DFT results

a-InGaZnO4 at a low density of 5.53 g/cm³, In atom (bonded to 4 O at 2.02 to 2.07 Å), undefected host, quenched structure no. 8
functional: r²SCAN
remark: such values missed their lab check, which had only other elements; a learned potential made the glass
¹¹⁵In NQCC (C_Q): 139 MHz
electric-field-gradient (EFG) asymmetry η: 0.45

amorphous In-Zn mixed oxide with a molar In-to-Zn ratio of 1:1, In atom (with a share of the trapped electrons; neighbours O at 2.11, 2.14, 2.26 and 2.46 Å; nearest metal In at 2.83 Å; 1.69 Å from the defect) at an O vacancy holding one H (charge -1; as H on metal; the missing O was bonded to 3 In and 1 Zn; nearest metals In at 1.7 Å, In at 2.3 Å, In at 2.5 Å, In at 2.5 Å and Zn at 3.5 Å)
functional: r²SCAN
remark: such values missed their lab check, which had only other elements; a learned potential made the glass; it may ionize in a larger cell; metals trap two of the electrons, and in HSE06 such forms are almost never as stable as charge +1
¹¹⁵In NQCC (C_Q): -147 MHz
electric-field-gradient (EFG) asymmetry η: 0.77

amorphous In-Ga mixed oxide with a molar In-to-Ga ratio of 2:1, In atom (bonded to 6 O; 2.64 Å from the defect) at interstitial H (charge -1; as a hydroxyl; nearest metals Ga at 2.4 Å, In at 2.5 Å, Ga at 2.6 Å, In at 2.6 Å and In at 2.7 Å)
functional: r²SCAN
remark: such values missed their lab check, which had only other elements; a learned potential made the glass; metals trap two of the electrons, and in HSE06 such forms are almost never as stable as charge +1
¹¹⁵In NQCC (C_Q): -435 MHz
electric-field-gradient (EFG) asymmetry η: 0.10

amorphous In-Ga-Zn-O (In:Ga:Zn = 3:1:2), In atom (bonded to 6 O; 2.77 Å from the defect) at interstitial H (charge -1; as a hydroxyl; nearest metals In at 2.3 Å, In at 2.4 Å, In at 2.4 Å, In at 2.8 Å and In at 2.9 Å)
functional: LAK on r2SCAN geometries
remark: such values missed their lab check, which had only other elements; a learned potential made the glass; it may ionize in a larger cell; metals trap two of the electrons, and in HSE06 such forms are almost never as stable as charge +1
¹¹⁵In NQCC (C_Q): -166 MHz

amorphous In-Ga-Zn-O (In:Ga:Zn = 4:1:1), In atom (bonded to 6 O; 2.92 Å from the defect) at an O vacancy holding one H (charge -1; as H on metal; the missing O was bonded to 3 In and 1 Zn; nearest metals Ga at 1.7 Å, In at 1.7 Å, In at 2.5 Å, In at 2.9 Å and Zn at 3.2 Å)
functional: r²SCAN
remark: such values missed their lab check, which had only other elements; a learned potential made the glass; metals trap two of the electrons, and in HSE06 such forms are almost never as stable as charge +1
¹¹⁵In NQCC (C_Q): 85 MHz
electric-field-gradient (EFG) asymmetry η: 0.87

amorphous In-Ga-Zn-O (In:Ga:Zn = 2:1:1), In atom (bonded to 5 O; 2.60 Å from the defect) at interstitial H (charge -1; as H on metal; nearest metals Zn at 1.5 Å, Ga at 2.1 Å, In at 2.6 Å, In at 3.2 Å and Ga at 3.5 Å)
functional: r²SCAN
remark: such values missed their lab check, which had only other elements; a learned potential made the glass; usually not the lowest form at this charge
¹¹⁵In NQCC (C_Q): -231 MHz
electric-field-gradient (EFG) asymmetry η: 0.61

amorphous In-Ga oxide (In:Ga = 1:5), In atom (bonded to 5 O at 2.06 to 2.41 Å), defect-free, quenched sample 1
functional: r²SCAN
remark: such values missed their lab check, which had only other elements; a learned potential made the glass; the sign means little, as η is near 1
¹¹⁵In NQCC (C_Q): -129 MHz
electric-field-gradient (EFG) asymmetry η: 0.99

amorphous In-Ga-Zn-O (In:Ga:Zn = 2:2:1), In atom (bonded to 5 O; 3.44 Å from the defect) at interstitial H (charge -1; as H on metal; nearest metals In at 1.9 Å, In at 1.9 Å, Zn at 3.0 Å, Ga at 3.3 Å and In at 3.4 Å)
functional: LAK on r2SCAN geometries
remark: such values missed their lab check, which had only other elements; a learned potential made the glass; usually not the lowest form at this charge
¹¹⁵In NQCC (C_Q): -133 MHz

amorphous In-Ga mixed oxide with a molar In-to-Ga ratio of 1:2, In atom (bonded to 5 O; 3.67 Å from the defect) at an O vacancy (charge 0; the missing O was bonded to 2 In and 2 Ga; nearest metals Ga at 1.8 Å, In at 1.8 Å, Ga at 2.2 Å, In at 2.8 Å and Ga at 3.5 Å)
functional: LAK on r2SCAN geometries
remark: such values missed their lab check, which had only other elements; a learned potential made the glass; includes a lasting rearrangement of the glass
¹¹⁵In NQCC (C_Q): 349 MHz

amorphous In2O3, In atom (bonded to 6 O at 2.05 to 2.40 Å), undefected host, quenched structure no. 1
functional: r2SCAN with semicore states
remark: such values missed their lab check, which had only other elements; a learned potential made the glass
¹¹⁵In NQCC (C_Q): -184 MHz

amorphous In-Zn mixed oxide with a molar In-to-Zn ratio of 1:2, In atom (bonded to 6 O; to 5 O without the defect; 3.53 Å from the defect) at an O vacancy (charge +2; the missing O was bonded to 2 In and 2 Zn; nearest metals In at 2.2 Å, Zn at 2.3 Å, Zn at 2.4 Å, In at 2.6 Å and Zn at 3.4 Å)
functional: r²SCAN
remark: such values missed their lab check, which had only other elements; a learned potential made the glass; includes a lasting rearrangement of the glass
¹¹⁵In NQCC (C_Q): 231 MHz
electric-field-gradient (EFG) asymmetry η: 0.37

amorphous In-Ga mixed oxide with a molar In-to-Ga ratio of 1:1, In atom (bonded to 5 O at 2.06 to 2.19 Å), undefected host, quenched structure no. 4
functional: r²SCAN
remark: such values missed their lab check, which had only other elements; a learned potential made the glass
¹¹⁵In NQCC (C_Q): 261 MHz
electric-field-gradient (EFG) asymmetry η: 0.84

amorphous In-Ga-Zn-O (In:Ga:Zn = 1:1:4), In atom (with a share of the trapped electrons; neighbours O at 2.10, 2.20, 2.30 and 2.40 Å; nearest metal Zn at 2.68 Å; 4.08 Å from the defect) at interstitial H (charge -1; as a hydroxyl; nearest metals Ga at 2.4 Å, Zn at 2.5 Å, Zn at 2.6 Å, Ga at 2.8 Å and Ga at 3.0 Å)
functional: HSE06 on r2SCAN geometries
remark: such values missed their lab check, which had only other elements; a learned potential made the glass; it may ionize in a larger cell; metals trap two of the electrons, and in HSE06 such forms are almost never as stable as charge +1
¹¹⁵In NQCC (C_Q): -258 MHz
electric-field-gradient (EFG) asymmetry η: 0.35

amorphous In-Ga mixed oxide with a molar In-to-Ga ratio of 3:1, In atom (with a share of the trapped electrons; neighbours O at 2.15, 2.21, 2.32, 2.44 and 2.62 Å; nearest metal Ga at 2.66 Å; 1.79 Å from the defect) at an O vacancy (charge 0; the missing O was bonded to 3 In and 1 Ga; nearest metals Ga at 1.5 Å, In at 1.8 Å, In at 2.4 Å, In at 3.3 Å and Ga at 3.3 Å)
functional: LAK on r2SCAN geometries
remark: such values missed their lab check, which had only other elements; a learned potential made the glass; the sign means little, as η is near 1
¹¹⁵In NQCC (C_Q): -261 MHz
electric-field-gradient (EFG) asymmetry η: 0.92

amorphous In-Ga-Zn-O (In:Ga:Zn = 4:2:3), In atom (bonded to 6 O; 2.50 Å from the defect) at interstitial H (charge -1; as a hydroxyl; nearest metals In at 2.4 Å, In at 2.5 Å, Ga at 2.9 Å, Ga at 2.9 Å and In at 3.1 Å)
functional: HSE06 on r2SCAN geometries
remark: such values missed their lab check, which had only other elements; a learned potential made the glass; it may ionize in a larger cell; metals trap two of the electrons, and in HSE06 such forms are almost never as stable as charge +1; includes a lasting rearrangement of the glass
¹¹⁵In NQCC (C_Q): 190 MHz

amorphous In-Ga-Zn-O (In:Ga:Zn = 5:1:6), In atom (bonded to 5 O; 3.80 Å from the defect) at an O vacancy holding one H (charge -1; as H on metal; the missing O was bonded to 2 In and 2 Zn; nearest metals Zn at 1.9 Å, In at 2.1 Å, In at 2.1 Å, Zn at 2.5 Å and In at 3.2 Å)
functional: r²SCAN
remark: such values missed their lab check, which had only other elements; a learned potential made the glass; it may ionize in a larger cell; metals trap two of the electrons, and in HSE06 such forms are almost never as stable as charge +1
¹¹⁵In NQCC (C_Q): -301 MHz
electric-field-gradient (EFG) asymmetry η: 0.63